DFT results

Formula & System & Functional & Remark & Result \\
\hline
free-standing (011) slab of polar orthorhombic (Pca21) Hf$_{0.5}$Zr$_{0.5}$O$_2$ with 10 cation layers & spontaneous polarization along c, Hf/Zr/Hf/Zr plane sequence, bare slab & r2SCAN+rVV10 & not checked against measurements; it may have no barrier to the lower form; only metastable & mean bond distance from O to its 2 nearest-neighbor cations at the surface the polarization points away from 2.00 Å; Bader charge averaged over O atoms bound to 2 cations on the face with negative polarization charge -1.25 e; mean bond distance from O to its 3 nearest-neighbor cations at the surface the polarization points away from 2.12 Å; Bader charge averaged over O atoms bound to 3 cations on the face with negative polarization charge -1.31 e \\
free-standing (111) slab of polar orthorhombic (Pca21) HfO$_2$ with 8 cation layers & polar axis: c, in-plane lattice: relaxed, reference area: as cut, adsorbates: none & r2SCAN+rVV10 & not checked against measurements & average M–O_2c bond length on the positive polar face 2.01 Å; average Bader charge on O atoms bonded to 2 cations at the positively polarized surface -1.29 e; average M–O_3c bond length on the positive polar face 2.16 Å; average Bader charge on O atoms bonded to 3 cations at the positively polarized surface -1.34 e; average M–O_4c bond length on the positive polar face 2.17 Å; average Bader charge on O atoms bonded to 4 cations at the positively polarized surface -1.34 e \\
T-phase (P42/nmc) ZrO$_2$ (100) film with 3 layers of metal ions and vacuum on both sides & indexing cell: 3.6 × 3.6 × 5.2 Å, adsorbates: none & r2SCAN+rVV10 & not checked against measurements; the film left that phase as it relaxed, and what it became depends on the search & average M–O_2c bond length at the lower-vacuum-level surface 1.97 Å; average QTAIM atomic charge of O coordinated to 2 cations at the surface with the lower vacuum level -1.24 e; average M–O_3c bond length at the lower-vacuum-level surface 2.14 Å; average QTAIM atomic charge of O coordinated to 3 cations at the surface with the lower vacuum level -1.34 e \\